Calculated properties

- UCrRbO6 (No. 14): r²SCAN+U average chromium spin moment with its induced spin polarisation included 1 μB
- CuZn4Te4O12Cl2 (No. 2): r²SCAN+U average copper spin moment with its induced spin polarisation included 1 μB
- Sc5ZrIn2 (Pbam): r2SCAN meta-GGA average zirconium spin moment with its induced spin polarisation included 1.08 μB
- WNbCaO6 (No. 7): r²SCAN+U average tungsten spin moment with its induced spin polarisation included 1 μB
- calcite-type VBO3 (R-3c): r²SCAN+U average vanadium spin moment with its induced spin polarisation included 2 μB
- Ti2CuO5 (No. 15): r²SCAN+U average copper spin moment with its induced spin polarisation included 1 μB
- Hg2IrF8 (C2/m): r2SCAN meta-GGA average iridium spin moment with its induced spin polarisation included 1 μB
- C15 Ru2La (No. 227): r2SCAN meta-GGA (remark: With all its spins parallel, the crystal lies 0.56 meV per spin above this order in r2SCAN, which is far less than in the model. So its spins don't follow the model, and none of these values can be relied on) average ruthenium spin moment with its induced spin polarisation included 0.56 μB
- BaCo2P2O8 (No. 148): r²SCAN+U average cobalt spin moment with its induced spin polarisation included 3 μB
- Fe2ZrF8 (C2/m): r²SCAN+U average iron spin moment with its induced spin polarisation included 4 μB
- NiCoLa3 (No. 12): r2SCAN meta-GGA average cobalt spin moment with its induced spin polarisation included 0.46 μB
- InNiTi (No. 189): r2SCAN meta-GGA average titanium spin moment with its induced spin polarisation included 0.41 μB
- Cr2TiS4 (Cm): r2SCAN meta-GGA average titanium spin moment with its induced spin polarisation included 0.61 μB
- MgV2O10P2 (No. 5): r²SCAN+U average vanadium spin moment with its induced spin polarisation included 1 μB
- Ba3MnGe2O8 (P-3m1): r²SCAN+U average manganese spin moment with its induced spin polarisation included 5 μB
- ZnFeY2 (No. 123): r2SCAN meta-GGA average iron spin moment with its induced spin polarisation included 1.75 μB